First-principles data

splitting of surface-bound HF into adsorbed fluorine and hydrogen atoms on Si-terminated tetragonal WSi2(112) by harmonic transition-state theory on r2SCAN+rVV10//rev-vdW-DF2 (remark: the same calculation in rev-vdW-DF2 missed its lab check on barriers) → log10 k_fwd (s⁻¹) at 200 °C 9.6, log10 k_fwd (s⁻¹) at 300 °C 9.9, log10 k_fwd (s⁻¹) at 400 °C 10.1, log10 of the backward rate constant in site⁻¹ s⁻¹ at 300 °C and unit coverages -9.2, log10 of the fraction of gas-phase collisions with the surface that lead to reaction at 300 °C -1.5
the gas-phase reaction Ta(NEt2)5 + NH3 → Ta(NH2)(NEt2)4 + HNEt2 by ωB97M(2)//PBE0-D3(BJ) (remark: not checked against measurements; the barrier from the reactants' complex may be much higher) → HTS − ΣH(separated reactants) at 298 K, one step 31.7 kJ mol⁻¹